Calculated properties

Calculations on intermetallic Mg3ZrRh2 in Amm2, no. 38 with r²SCAN yield a calculated energy gap of 0.00 eV.
Calculations on the potassium copper vanadium selenide KCu2VSe4 in Ama2, no. 40 with HSE06 yield a calculated energy gap of 1.75 eV.